Calculated properties

orthorhombic KHClF (Ima2, no. 46) was studied in DFT (r2SCAN), where its c-axis hole mass mh,c equals 1.8 mₑ and its hole effective mass along the b axis equals 4.2 mₑ. Within DFT (r2SCAN), Sc2Ni3Ge4 (Cmce) is found to have a Drude plasma energy ħΩ_p of 3.28 eV, an RMS Fermi velocity of 3.43 ×10⁵ m/s, a ρ·λ of 16.8 ×10⁻¹⁶ Ω m², a plasma frequency along the direction where it is lowest of 3.12 eV, a Drude plasma energy (maximum over directions) of 3.37 eV and a ρλ product along the best axis of 15.8 ×10⁻¹⁶ Ω m². Within r2SCAN+rVV10, rhombohedral CeCsTe2 (R-3m, no. 166) is found to have an average electron effective mass of 19.00 mₑ. hexagonal Zn3PdSc3Ge2 (P-62m, no. 189) was studied in DFT (r2SCAN), where its dNN(Zn–Ge) equals 2.57 Å, its dNN(Pd–Zn) equals 2.58 Å and its dNN(Sc–Pd) equals 2.78 Å. Cu4AlSi (Cmcm) was studied in DFT (r2SCAN), where its shortest Cu–Cu bond length equals 2.46 Å, its dNN(Cu–Al) equals 2.47 Å and its dNN(Cu–Si) equals 2.48 Å. Within r2SCAN+rVV10, Ca4PBr5 (C2/m) is found to have a hole effective mass along the b axis of 0.40 mₑ, a hole eff. mass (3° from c) of 5.8 mₑ and a mh* (3° from a*) of 31 mₑ. Within DFT (r2SCAN), orthorhombic Cu2Pd8S (Immm, no. 71) is found to have an unscreened Drude plasma frequency ħω_p of 3.49 eV, a smallest principal Drude plasma energy ħω_p of 3.19 eV, a localised surface plasmon Q factor (−ε1/ε2) for 633 nm light of 0.31, an αs (opaque sample) of 36 %, a T_lum (film thickness 10 nm) of 25 % and a width of the energy range where the principal components of Re ε differ in sign of 0.00 eV. NaU3O5S3 (P-62m) was studied in DFT (r2SCAN), where its splitting between the top valence band and the next same-spin band equals 0.04 eV. Within DFT (r2SCAN), orthorhombic Nb3TiC4 (Cmmm, no. 65) is found to have a ρλ along the worst axis of 9.25 ×10⁻¹⁶ Ω m². Within r2SCAN+rVV10, tetragonal Bi2RhY (P4/nmm, no. 129) is found to have a CIELAB lightness of 78, an a* (CIELAB colour) of 1, a b* of 5 and a C* value in CIELAB color space of 5. LaSi2 (P6/mmm) was studied in DFT (r2SCAN), where its DOS at EF equals 0.69 per eV per atom. hexagonal Co7Cr (P-6m2, no. 187) was studied in DFT (r2SCAN), where its DOS at EF equals 0.80 per eV per atom. Within DFT (r2SCAN), C14 Laves phase Li2Ca (P63/mmc) is found to have an average Ca Bader charge of -0.60 e. Within DFT (r2SCAN), orthorhombic Ga2ZnSc (Cmcm, no. 63) is found to have an ε′(633 nm) of 3.6 and an imaginary relative permittivity (2nk) at 633 nm of 25. Within r2SCAN+rVV10, rhombohedral SnPbAg2Br6 (R-3, no. 148) is found to have a dNN(Ag–Br) of 2.85 Å, a dNN(Sn–Br) of 2.96 Å and a dNN(Pb–Br) of 3.02 Å. Ru3AlGe2 (Cmmm) was studied in DFT (r2SCAN), where its calculated VBM–CBM gap equals 0.00 eV. rhombohedral Al4IrNiCo2 (R-3m, no. 166) was studied in DFT (r2SCAN), where its rigidity modulus equals 111 GPa, its Young's modulus (Y) equals 276 GPa, its Poisson coefficient equals 0.25, its crystallographic density Dx equals 8.08 g/cm3, its bulk modulus B equals 183 GPa and its universal anisotropy index A^U equals 0.47. C20H20Cl2CoN4O10 (P-1) was studied in r2SCAN+rVV10, where its Cl quadrupolar coupling constant CQ (absolute value) equals 2.72 MHz and its Cl NQR frequency ν_NQR (highest line) equals 1.37 MHz. Within DFT (r2SCAN), HfIn (P4/mmm) is found to have an ε′(633 nm) of 4.5 and an imaginary relative permittivity (2nk) at 633 nm of 18. Within DFT (r2SCAN), tetragonal Au5Ca2Si2 (P4/mmm, no. 123) is found to have an unscreened Drude plasma frequency ħω_p of 5.48 eV, a smallest principal Drude plasma energy ħω_p of 5.09 eV, a lowest plasmon energy of 12.53 eV, a localised surface plasmon Q factor (−ε1/ε2) for 633 nm light of 0.38, an αs (opaque sample) of 34 % and a T_lum (film thickness 10 nm) of 26 %. Within DFT (r2SCAN), Ba7RhAu3 (Cm) is found to have an average Ba Bader charge of 0.95 e, an average Rh Bader charge of -1.92 e and an average Au Bader charge of -1.58 e. Y2Si (Pnma) was studied in DFT (r2SCAN), where its formation energy from the elements equals -0.64 eV per atom. Within DFT (r2SCAN), K2Tl2PtO6 (C2/m) is found to have an energy spacing of the two uppermost valence bands of 0.02 eV. Ca2Rh2Sn (C2/c) was studied in DFT (r2SCAN), where its electric field gradient Vzz at Sn equals -13.2 ×10²¹ V/m² and its asymmetry parameter of the electric field gradient at Sn equals 0.22. Within r2SCAN+rVV10, rhombohedral Ba2SeI (R-3m, no. 166) is found to have a total DOS at the Fermi energy calculated with SOC of 0.47 per eV per atom. Ti3Te (P21/m) was studied in DFT (r2SCAN), where its logarithmic volume derivative of the magnetic moment equals 6.18 and its bulk modulus B equals 97.5 GPa. rhombohedral Ba2NCl (R-3m, no. 166) was studied in r2SCAN+rVV10, where its electron density-of-states effective mass equals 1.3 mₑ, its conduction band effective density of states Nc at room temperature equals 3.8e+19 cm⁻³, its CB1–CB2 separation equals 2.55 eV, its hole effective mass mp* equals 2.1 mₑ, its DOS effective mass m*_DOS (holes) equals 5.4 mₑ and its valence-band effective DOS at room temperature equals 3.1e+20 cm⁻³. Within hybrid DFT (HSE06), trigonal U2AcRb3O9 (P-3m1, no. 164) is found to have a calculated VBM–CBM gap of 3.69 eV. tetragonal InNbRu2 (P4/mmm, no. 123) was studied in DFT (r2SCAN), where its rigidity modulus equals 90.6 GPa, its Young's modulus (Y) equals 238 GPa, its Poisson coefficient equals 0.31, its crystallographic density Dx equals 10.5 g/cm3, its bulk modulus B equals 211 GPa and its universal anisotropy index A^U equals 0.22. Within DFT (r2SCAN), cubic GaCo4CuS8 (F-43m, no. 216) is found to have a rigidity modulus of 65.6 GPa, a Young's modulus (Y) of 166 GPa, a Poisson coefficient of 0.27, a crystallographic density Dx of 4.79 g/cm3, a bulk modulus B of 120 GPa and a universal anisotropy index A^U of 0.12. Within r2SCAN+U, Li2MnCr2Ti2(PO4)6 (P-1) is found to have a magnetic moment at the Mn site of -4.32 μB and a magnetic moment at the Cr site of 2.39 μB. Mg3NiRu2Sn3 (P-62m) was studied in DFT (r2SCAN), where its tin 5p occupation number per atom equals 3.1 and its barycentre of the filled part of the Sn 5p band referenced to the Fermi energy equals -3.42 eV.